Calculated properties

| Compound | Symmetry | Method | Result |
|---|---|---|---|
| SiH2BrF | Cmc21 | HSE06 hybrid DFT | calculated least direct gap 6.07 eV |
| VAgF7 | Imma | r2SCAN+U | calculated least direct gap 0.93 eV |
| Hf(SeO3)2 | C2/m | HSE06 hybrid DFT | calculated least direct gap 5.31 eV |
| Ra2SrO6 | C2/m | HSE06 hybrid DFT | calculated least direct gap 4.04 eV; calculated band gap with spin-orbit coupling 4.04 eV; density 7.03 g/cm³; energy above competing phases 27 meV/atom |